{"compound": "•N≡Ga3 dangling bond with an added F, near the interface of Si₃N₄ on polar-face GaN", "system": "depth 1.0 Å in the GaN, N-polar (0001̄) face against Si₃N₄, interface 2", "method": "TASK", "remark": "one site in one model; a lower structure may be missing; the passivant doesn't stay bonded at the defect; the defect moves or rebonds away from this site; a nearby site is lower; a lower state of another sort isn't counted; its depth differs with its charge; the same calculation in HSE06 missed its lab check", "thermodynamic charge transition level ε(0/-1) referenced to the GaN valence band maximum [eV]": 0.20}
{"compound": "O vacancy with added Cl near the interface of SiO₂ on the polar faces of GaN", "system": "a-SiO₂/GaN(0001) Ga-face, interface 1, 0.7 Å into the a-SiO₂", "method": "DFT (r2SCAN)", "remark": "one site in one model; includes a wider rearrangement of the stack; the same calculation in HSE06 missed its lab check", "thermodynamic charge transition level ε(+1/-1) referenced to the GaN valence band maximum [eV]": 2.18}
{"compound": "vacancy on the Ga site near the interface of HfO₂ and GaN (0001)", "system": "GaN (0001) Ga-face against HfO₂, interface 1, 6.1 Å into GaN, site bonded to 4 N", "method": "DFT (r2SCAN)", "remark": "one site in one model; the defect moves or rebonds away from this site; the same calculation in HSE06 missed its lab check", "thermodynamic charge transition level ε(+3/0) referenced to the GaN valence band maximum [eV]": 0.26}
{"compound": "a Ga vacancy near the interface of pseudomorphic Al0.25Ga0.75N on GaN(0001)", "system": "4.2 Å into the GaN from interface 2, the N face, (000-1), of GaN against Al0.25Ga0.75N, at a site bonded to 4 N", "method": "DFT (r2SCAN)", "remark": "one site in one model; one charge is only metastable; the defect moves or rebonds away from this site; a broken-symmetry spin state; the same calculation in HSE06 missed its lab check", "thermodynamic charge transition level ε(+2/+1) referenced to the GaN valence band maximum [eV]": -0.05}
{"compound": "an O vacancy with added N near the interface of Al2SiO5 on GaN(0001)", "system": "0.8 Å into the amorphous Al2SiO5 from interface 1, the Ga face, (0001), of GaN against Al2SiO5", "method": "TASK", "remark": "one site in one model; a metastable level in HSE06; the glass itself may hold the carrier; the same calculation in HSE06 missed its lab check", "thermodynamic charge transition level ε(+1/0) referenced to the GaN valence band maximum [eV]": 0.12}
{"compound": "vacant Ga site near the interface of pseudomorphic Al₀.₅Ga₀.₅N on GaN(0001)", "system": "1.0 Å into the Al₀.₅Ga₀.₅N from interface 2, the N-face (0001̄) of GaN against Al₀.₅Ga₀.₅N, site bonded to 4 N", "method": "TASK", "remark": "one site in one model; one charge is only metastable; the defect moves or rebonds away from this site; the same calculation in HSE06 missed its lab check", "thermodynamic charge transition level ε(+4/+3) referenced to the GaN valence band maximum [eV]": -0.63, "thermodynamic charge transition level ε(+3/0) referenced to the GaN valence band maximum [eV]": -0.12}
{"compound": "Ga vacancy with added H near the interface of Al₂O₃ on GaN(0001)", "system": "depth 3.4 Å in the GaN, Ga-polar (0001) face against Al₂O₃, interface 1", "method": "HISS", "remark": "one site in one model; a metastable level in HSE06; the same calculation in HSE06 missed its lab check", "thermodynamic charge transition level ε(+1/0) referenced to the GaN valence band maximum [eV]": 1.39, "thermodynamic charge transition level ε(0/-1) referenced to the GaN valence band maximum [eV]": 1.78}